Calculated properties

formula	method	remark	result
pyrochlore Ca2Ta2O7(100) covered by cubic HfN(100)	r²SCAN+rVV10 with HSE06 band edges	this method failed a lab check: a barrier's change between two metals on one substrate	electron barrier height 0.435 eV; hole barrier height 3.28 eV
rhombohedral AlF3(01-12) covered by CsCl-type YbPd(110), lattice match 2	r²SCAN+rVV10 with HSE06 band edges	this method failed a lab check: a barrier's change between two metals on one substrate	electron barrier height 3.44 eV; hole barrier height 7.30 eV
film of PtSi on Si(100), with segregated Li	r²SCAN with HSE06 band edges	this method failed a lab check: a barrier's change on adding atoms	electron barrier height 0.749 eV; hole barrier height 0.370 eV
rhombohedral RbDyO2(0001) covered by α-Ta(110)	r²SCAN+rVV10 with HSE06 band edges	this method failed a lab check: a barrier's change between two metals on one substrate; 4f levels left out	electron barrier height 4.31 eV; hole barrier height 0.724 eV
trigonal SrZn2P2(0001) covered by cubic Laves phase YPt2(111)	r²SCAN+rVV10 with HSE06 band edges	this method failed a lab check: a barrier's change between two metals on one substrate	electron barrier height 0.845 eV; hole barrier height 0.600 eV
MgTiO3(10−14) covered by Ni(111)	r²SCAN+rVV10 with HSE06 band edges	-	electron barrier height 1.24 eV
amorphous Zr0.6Ba0.4O1.6 on 4H-SiC	r²SCAN with hybrid band edges	a learned potential made the glass; this method failed a lab check: barrier for electrons	CBO (Zr0.6Ba0.4O1.6 relative to 4H-SiC) 0.598 eV
SiO2(001) (I-42d) covered by hexagonal YB2(10-11)	r²SCAN+rVV10 with HSE06 band edges	this method failed a lab check: a barrier's change between two metals on one substrate	electron barrier height 3.01 eV; hole barrier height 4.82 eV